Calculated properties

Formula  Symmetry  System  Method  Remark  Net magnetic moment [μB/atom]
BaCo2N2  -  (101) surface slab, about 8 Å thick (on the ordered crystal's own axes), with Cu for the outermost Co  WC  -  0.12
tetragonal EuFCl  #129  -  r²SCAN  -  2.33
RhPt  -  (10-11) film, about 9 Å thick ({533} on the underlying cubic axes), with Co for the outermost Pt  r²SCAN  -  0.69
VSe2  P-6m2  sheet, 3 layers  optB88-vdW  -  0.29
orthorhombic MnCo3B2  #42  (110) facet, 5.4 Å film  HSE06  -  1.51
BaRhTeO6  -  (11-20) surface slab, about 8 Å thick (on the ordered crystal's own axes), with Se for the outermost O  GGA-PBEsol  -  0.04
TbAu2Si2  I4/mmm  (100) surface, 4.2 Å film  GGA-PBEsol  -  1.16
monoclinic TiV2Se6  #12  two-dimensional crystal, 1 layer  rVV10  -  0.24
rhombohedral CrAlF6  #148  -  HSE06  -  0.38
CoPt2Cu  -  (110) surface slab, about 8 Å thick, with Rh for the outermost Co  HSE06  -  0.60
Ni5AuIn2  I4/mmm  -  HSE06  -  0.39
tetragonal TiMnO4  #119  (100) facet, 7.4 Å film  GGA-PBEsol  -  0.50
trigonal Ba3Nb2CrO9  #164  -  r²SCAN+rVV10  -  0.13
hexagonal Mn3Ge  #194  (0001) facet, 8.2 Å film  GGA-PBEsol  doubtful  1.24
rhombohedral RbErO2  #166  (11-20) facet, 6.9 Å film  GGA-PBEsol  -  0.75
hexagonal Fe  #191  (10-10) facet, 4.5 Å film  LDA  -  2.39
AmP  Fm-3m  -  MS-B86bl  -  3.00
tetragonal Pd5Ni  #123  (110) facet, 5.8 Å film  LDA  -  0.32
Cs2AgFeCl6 double perovskite  -  (110) facet, 14.3 Å film  HSE06  not the ground state  0.50
monoclinic RbTiSe2  #15  -  HSE06  -  0.25
rhombohedral Co3PdNi  #160  (11-20) facet, 7.6 Å film  r²SCAN  -  1.33
monoclinic RhNi5Cu6  #10  (001) facet, 6.1 Å film  GGA-PBEsol  -  0.21
tetragonal Fe8Zn  #139  -  HISS  -  2.55
monoclinic MnPSe4  #12  two-dimensional crystal, 1 layer  HSE06  -  0.40